First-principles data

1. Ag8Cu (space group P-1): PET-MAD-S 1.6 (machine-learned potential) average volume per atom 16.8 Å^3/atom